Simulation summary

Q: What does rev-vdW-DF2 give for Al(ads) on Mo(321) (remark: this method missed its lab check)?
A: The formation energy (against Al(s)) is -1.28 eV.

Q: What does ωB97X-D3(BJ) give for the gas-phase ligand-exchange reaction NbF5 + SiH(CH3)3 → NbHF4 + SiF(CH3)3?
A: The reaction entropy at 298 K and 1 bar is 10.5 J/(mol K) and the zero-point contribution to the reaction enthalpy is -0.7 kJ/mol.

Q: What does HSE06 on r²SCAN geometries give for an O atom (bonded to 1 In, 1 Ga and 1 Zn; 3.05 Å from the defect) at an O vacancy (charge +2; the missing O was bonded to 1 In, 1 Ga and 1 Zn; nearest metals Zn at 2.4 Å, In at 2.5 Å, Ga at 2.8 Å, Zn at 3.1 Å and Zn at 3.3 Å) in amorphous oxide with a metal composition of In:Ga:Zn = 1:3:2 (remark: such values missed their lab check; a learned potential made the glass)?
A: The quadrupole coupling C_Q of ¹⁷O is 5.30 MHz.

Task: estimate the HSE06-D3(BJ)//r²SCAN+rVV10 result for the etch step CH2F2(g) → CH2F (on 1 Si) + F (on 1 Si) (CH2F2 breaking its C-F bond) on (100)-oriented silicon with a bare surface of tilted dimers in p(2×2) periodicity (cell area 1.18 nm²) (remark: its k-points omit Γ, so the gap may be too wide).
Answer: computed gap of the thin slab with its surface states (before the step) 0.80 eV, highest occupied level of the slab (before the step, relative to vacuum) -5.51 eV, lowest unoccupied level of the slab (before the step, relative to vacuum) -4.71 eV and computed gap of the thin slab with its surface states (at the transition state) 0.86 eV

Q: What does rev-vdW-DF2 give for Ru(cyclo[CH2CHCHCHCHCH])(CO)3 adsorbed on Ru(0001) precovered with 10.1 O per nm² (supercell area of 1.59 nm²) (remark: this method missed its lab check on clean surfaces)?
A: The formation energy (against Ru(s), CH4(g), H2O(g) and H2(g)) is 11.14 eV.

Task: estimate the r²SCAN+rVV10//rev-vdW-DF2 result for the reaction CH2C(CH)CH2* → CH2CCH2* + CH* on Si-terminated tetragonal WSi2(112) (remark: the same calculation in rev-vdW-DF2 missed its lab check; the barrier may be too low, as DFT didn't follow the whole path).
Answer: activation barrier from the adsorbed reactant 1.49 eV

Q: What does harmonic transition-state theory on r²SCAN+rVV10//rev-vdW-DF2 give for B2(ads) → 2 B(ads) on mixed-terminated (Al/Ni) NiAl(110) (remark: the same calculation in rev-vdW-DF2 missed its lab check on barriers; the saddle has no imaginary mode on a rigid slab; the surface itself rearranges)?
A: The log10 of the backward rate constant in s⁻¹ (300 °C, per site at unit coverages) is 1.9.

Q: What does r2SCAN give for an added lithium atom in amorphous SiOₓ at x = 1.5 (charge state +1, averaged over cells) (remark: not checked against measurements; the glass is a bond-switching model)?
A: The barrier to migrate 10 Å from its lowest site is 0.60 eV.

Q: What does PBEsol give for the Σ81 (778)[1-10] symmetric tilt grain boundary in bcc Ta (remark: the same calculation in r2SCAN missed its lab check; a lower structure may exist; may depend on the cell's size)?
A: The grain boundary energy is 1.400 J/m².

Task: estimate the PBEsol result for polar orthorhombic (Pca21) ZrO2 with Y on 12.5% of the cation sites, Ce on 6.25% of the cation sites and compensating vacancies on 3.12% of the O sites (stress-free, one quasi-random Zr26Y4Ce2O62 cell, single domain, axis 1 the long one and 3 along the polarization as counted from fluorite) (remark: not checked against measurements; the polar phase is strongly distorted).
Answer: elastic constant C44 57 GPa, elastic constant C55 60 GPa and elastic constant C66 77 GPa

Task: estimate the HISS result for the Zr_Hf–V_O complex in monoclinic hafnium(IV) oxide [P2_1/c] (O site surrounded by 4 Hf atoms averaging 2.20 Å away, m_tot(q = -1) = 1 μB, m_tot(q = -2) = 0 μB) (remark: the spin is unsure; this method missed its lab check).
Answer: transition level above valence band (-1/-2) 6.37 eV and transition level below conduction band (-1/-2) 0.21 eV

Q: What does HSE06 give for an O vacancy in amorphous In-Ga oxide (In:Ga = 1:1) (180-atom sample no. 3, Fermi level at the conduction band minimum, against ½O2) (remark: a learned potential made the glass; not checked against measurements; corrected for the glass's own relaxation)?
A: The formation energy at the most stable site (charge +2) is 1.74 eV.